First-principles data

Within DFT-r2SCAN, Tl2PbS2 (P-3m1) is found to have a high-frequency dielectric constant ε<sub>∞</sub> (r2SCAN) of 11.08.